With PBE, we obtain for the Pd-Ni compound PdNi (space group R3̄m) a unit cell dimension a of 2.697 Å, a length of lattice vector c of 12.71 Å, a ρ of 10.28 g cm⁻³, a mean distance to the closest neighbouring atom of 2.629 Å and a minimum distance between any two atoms of 2.629 Å. With r2SCAN, we obtain for gallium at the tin position in LiNbO3-type SnZnO₃ (space group R3c) (1 in 8) a unit cell dimension a of 5.250 Å, a length of lattice vector c of 14.01 Å, an average of the 6 shortest interatomic distances from the doping site of 2.024 Å and a per-atom volume change ΔV/V0 of -1.391 %.